Simulation summary

Ti₂MoNi (P4/mmm, No. 123) / r²SCAN (remark: metallic, and in good metals electrons carry most of the heat) / electronic contribution to the thermal conductivity at room temperature (Wiedemann–Franz law) 25 W/mK / Pugh ratio (K/G) 2.46 / longitudinal sound velocity v_L 6.17 km/s / transverse elastic wave velocity v_t 3.17 km/s / v_m 3.55 km/s / T_D 433 K / minimum lattice thermal conductivity κ_min 1.2 W/mK